Calculated properties

r²SCAN+rVV10 gives the reaction N-H* + HBpin → N-B(pin)* + H2 (HBpin = pinacolborane) on amorphous Si₃N₄ with surface densities of 4.3 NH₂ and 4.3 NH per nm² (slab cell with a surface area of 1.16 nm²) (remark: not checked against measurements; its edge-sharing tetrahedra may be unusually reactive; one patch of a glass that a learned potential made; the slab has a lower form) a reaction energy from the separated reactants to the adsorbed products of -1.19 eV, a reaction energy between isolated reactants and isolated products of -1.13 eV, a ΔE, separated reactants → separated products, annealed surface of -1.23 eV and a ΔE_des (gaseous product) of 0.06 eV.
r2SCAN meta-GGA predicts that the recoil ejection of H3O from the surface of α-quartz SiO2(0001) with 9.7 geminal silanols per nm², then modified (added HCl: 4.2 per nm²) (kick along the outward normal to the group H3O as a whole, which has no covalent bonds to the surface and whose O is outermost, 1.44 nm² cell at 0 K) has a mean O-H bond length within the group (before the kick) of 1.02 Å, a H-Cl distance at its nearest contact with the surface (before the kick) of 1.9 Å, a group Bader charge q_Bader before recoil of 0.70 e and a net Bader charge of the kicked oxygen atom prior to recoil of -1.36 e.